First-principles data

MoIr3Al2 in #123, (110) surface plane, 6.1 Å slab; PBEsol; vacuum work function 4.91 eV
MgIr2Zn6, film, in (11-20) orientation,, film thickness ca. 7 Å, Miller–Bravais indices {10-10} in the hexagonal parent, In substitution at the outermost Zn positions; MS-PBEl; vacuum work function 4.05 eV
Ag5Al in #65, (010) surface plane, 6.0 Å slab; PBEsol (remark: doubtful); vacuum work function 4.46 eV
CmAs in #225, (001) surface plane, 5.8 Å slab; PBEsol; vacuum work function 3.55 eV
ordered Ta0.5Nb0.5C in #160, (11-20) surface plane, 4.6 Å slab; HSE12s+SOC; vacuum work function 3.87 eV
CaRuP, (100) film, about 12 Å thick (on the ordered crystal's own axes); HSE06; vacuum work function 3.15 eV
Mg3TiRh4 in R-3m, (11-20) surface, 8.7 Å film; HSE06; vacuum work function 4.20 eV
Co2Ni3Al2 in #12, (100) surface plane, 7.5 Å slab; HISS (remark: doubtful); vacuum work function 3.84 eV
ordered Hf0.8Ti0.2Zn in #123, (110) surface plane, 9.1 Å slab; r2SCAN; vacuum work function 4.27 eV
Hf2Zr2NbN5 in #44, (010) surface plane, 4.5 Å slab; PBEsol; vacuum work function 2.86 eV
PuCl3 in #176, (0001) surface plane, 8.3 Å slab; r2SCAN (remark: doubtful); vacuum work function 5.53 eV
LaIr4Ge6, film, in (001) orientation,, ~9 Å thick, indexed on the ordered crystal's axes, outermost Ge replaced by Pb; SG4; vacuum work function 3.93 eV
Pd3Te2 in #155, (0001) surface plane, 5.3 Å slab; r2SCAN; vacuum work function 4.59 eV
Ca6PdBi2, film, in (10-10) orientation,, ~7 Å thick, indexed on the ordered crystal's axes, outermost Ca replaced by Y; TM; vacuum work function 3.23 eV
Y5SnS4 in I4/m, (110) surface, 12.5 Å film; HSE12s; vacuum work function 2.12 eV
SrLaAgIn in #216, (110) surface plane, 8.2 Å slab; HSEsol+SOC; vacuum work function 3.18 eV
Ag4Al3 in R-3m, (11-20) surface, 5.8 Å film; r2SCAN; vacuum work function 4.16 eV
CaScCu2Ga2 in #164, (11-20) surface plane, 4.3 Å slab; TASK (remark: doubtful); vacuum work function 3.27 eV
Co2Fe in #140, (101) surface plane, 3.4 Å slab; PBEsol; vacuum work function 4.37 eV
TaNb6Mo2 in #12, (100) surface plane, 14.6 Å slab; HSE06; vacuum work function 3.75 eV
Ta3Mo in #74, (110) surface plane, 7.9 Å slab; HSE06; vacuum work function 3.95 eV
Sc2Ni2Si in C2/c, (010) surface, 10.0 Å film; AM05; vacuum work function 3.04 eV
CaY2As2 in #127, (100) surface plane, 11.6 Å slab; r²SCAN+SOC; vacuum work function 3.56 eV
Pd3Cu in #194, (10-10) surface plane, 9.3 Å slab; rMS-RPBEl; vacuum work function 4.80 eV